[DFT-r2SCAN] asymmetric Σ23 high-angle grain boundary of bcc Mo, (5 1̄4 3)/(5̄ 1̄3 6), 40.5°, hosting an C interstitial, site no. 43 of 82 in order of increasing energy from a machine-learning potential, 0.66 solutes per nm² (remark: not checked against measurements): E_seg relative to the most stable site in bulk Mo (negative if bound) = -1.21 eV
[optB88-vdW//rev-vdW-DF2] reaction 2 RuCl4(g) + 17/3 SiH3N(CH3)2(g) → Ru2Si3(s) + 8/3 SiHCl3(g) + 17/3 CH3NCH2(g) + 10 H2(g) (remark: this method missed its lab check, putting depositions too far uphill): ΔE_rxn (electronic) = -4.70 eV, Δ_rG at 200 °C, p_i = 1 bar for every gas = -11.87 eV, Δ_rG at 300 °C, p_i = 1 bar for every gas = -13.10 eV, Δ_rG at 400 °C, p_i = 1 bar for every gas = -14.35 eV
[ωB97X-D3(BJ)] gaseous SnCl(NH2)⁺, doublet, cation of: amidochlorotin: Sn Hirshfeld charge = 0.79 e, Cl Hirshfeld charge = -0.12 e, amido ligand charge (Hirshfeld) = 0.33 e, integrated spin density on the Sn atom (Hirshfeld partitioning) = 0.02, integrated spin density on the Cl atom (Hirshfeld partitioning) = 0.01, Hirshfeld ρ_spin(NH2) = 0.96
[r2SCAN+rVV10//rev-vdW-DF2] surface reaction NH₂N_ads → NH₂_ads + N_ads on single-crystal Ru(0001) (remark: the same calculation in rev-vdW-DF2 missed its lab check): activation energy (E_a) relative to the adsorbed reactant state = 0.57 eV